With detailed balance with unit sticking on r2SCAN+rVV10//rev-vdW-DF2, we obtain for C2H2 on Si-terminated hexagonal MoSi2(10-11) (remark: the same calculation in rev-vdW-DF2 missed its lab check on binding energies) a log10 of the desorption rate constant in s⁻¹ at 200 °C of -13.6, a log10 of the desorption rate constant in s⁻¹ at 300 °C of -8.2 and a log10 of the desorption rate constant in s⁻¹ at 400 °C of -4.4.
Calculations on AlHBr2 adsorbed on the W (110) facet with detailed balance with unit sticking on rev-vdW-DF2 (remark: this method missed its lab check on binding energies; some starts fell apart, so it may be short-lived) yield a log10 of the desorption rate constant in s⁻¹ at 200 °C of -14.0, a log10 of the desorption rate constant in s⁻¹ at 300 °C of -8.6 and a log10 of the desorption rate constant in s⁻¹ at 400 °C of -4.9.
With detailed balance with unit sticking on optB88-vdW//rev-vdW-DF2, we obtain for CF4 adsorbed on the Mo (110) facet (remark: the same calculation in rev-vdW-DF2 missed its lab check on binding energies) a log10 of the desorption rate constant in s⁻¹ at 200 °C of 12.9, a log10 of the desorption rate constant in s⁻¹ at 300 °C of 13.1 and a log10 of the desorption rate constant in s⁻¹ at 400 °C of 13.2.
Calculations on N2 adsorbed on the Rh (211) facet with detailed balance with unit sticking on RPBE//rev-vdW-DF2 (remark: the same calculation in rev-vdW-DF2 missed its lab check on binding energies) yield a log10 of the desorption rate constant in s⁻¹ at 200 °C of 10.6, a log10 of the desorption rate constant in s⁻¹ at 300 °C of 11.3 and a log10 of the desorption rate constant in s⁻¹ at 400 °C of 11.8.
Calculations on BHF2 adsorbed on Ru(0001) with detailed balance with unit sticking on RPBE//rev-vdW-DF2 (remark: the same calculation in rev-vdW-DF2 missed its lab check on binding energies) yield a log10 of the desorption rate constant in s⁻¹ at 200 °C of 12.0, a log10 of the desorption rate constant in s⁻¹ at 300 °C of 12.6 and a log10 of the desorption rate constant in s⁻¹ at 400 °C of 13.0.
Calculations on CH3I/NiAl(110) with mixed Al/Ni termination with detailed balance with unit sticking on rev-vdW-DF2 (remark: this method missed its lab check on binding energies) yield a log10 of the desorption rate constant in s⁻¹ at 200 °C of 10.1, a log10 of the desorption rate constant in s⁻¹ at 300 °C of 10.9 and a log10 of the desorption rate constant in s⁻¹ at 400 °C of 11.4.
With detailed balance with unit sticking on RPBE//rev-vdW-DF2, we obtain for the CH2NH/TiSi2(021) adsorption system (C49 phase, Si outermost layer, axes ordered a < c < b) (remark: the same calculation in rev-vdW-DF2 missed its lab check on binding energies; the surface itself rearranges) a log10 of the desorption rate constant in s⁻¹ at 200 °C of 7.0, a log10 of the desorption rate constant in s⁻¹ at 300 °C of 8.9 and a log10 of the desorption rate constant in s⁻¹ at 400 °C of 10.2.
Calculations on CF2CO adsorbed on the Ir (211) facet with detailed balance with unit sticking on optB88-vdW//rev-vdW-DF2 (remark: the same calculation in rev-vdW-DF2 missed its lab check on binding energies) yield a log10 of the desorption rate constant in s⁻¹ at 200 °C of -15.3, a log10 of the desorption rate constant in s⁻¹ at 300 °C of -9.3 and a log10 of the desorption rate constant in s⁻¹ at 400 °C of -5.1.
With detailed balance with unit sticking on r2SCAN+rVV10//rev-vdW-DF2, we obtain for AlFI2/IrAl(110) with mixed Al/Ir termination (remark: the same calculation in rev-vdW-DF2 missed its lab check on binding energies; some starts fell apart, so it may be short-lived) a log10 of the desorption rate constant in s⁻¹ at 200 °C of -19.4, a log10 of the desorption rate constant in s⁻¹ at 300 °C of -13.1 and a log10 of the desorption rate constant in s⁻¹ at 400 °C of -8.6.
Calculations on Zn(iPr-amd)(C2H5) adsorbed on Cu(111) (iPr-amd: N,N'-diisopropylacetamidinate) with detailed balance with unit sticking on optB88-vdW//rev-vdW-DF2 (remark: the same calculation in rev-vdW-DF2 missed its lab check on binding energies; some starts fell apart, so it may be short-lived) yield a log10 of the desorption rate constant in s⁻¹ at 200 °C of 2.6, a log10 of the desorption rate constant in s⁻¹ at 300 °C of 5.6 and a log10 of the desorption rate constant in s⁻¹ at 400 °C of 7.7.
With detailed balance with unit sticking on optB88-vdW//rev-vdW-DF2, we obtain for SiF3CH3 on Ni-terminated delta-Ni2Si(100) (axes b < a < c) (remark: the same calculation in rev-vdW-DF2 missed its lab check on binding energies) a log10 of the desorption rate constant in s⁻¹ at 200 °C of 10.9, a log10 of the desorption rate constant in s⁻¹ at 300 °C of 11.6 and a log10 of the desorption rate constant in s⁻¹ at 400 °C of 12.1.
With detailed balance with unit sticking on rev-vdW-DF2, we obtain for SiH2(CH3)2 adsorbed on the Co (0001) facet (remark: this method missed its lab check on binding energies; some starts fell apart, so it may be short-lived) a log10 of the desorption rate constant in s⁻¹ at 200 °C of 12.3, a log10 of the desorption rate constant in s⁻¹ at 300 °C of 12.6 and a log10 of the desorption rate constant in s⁻¹ at 400 °C of 12.9.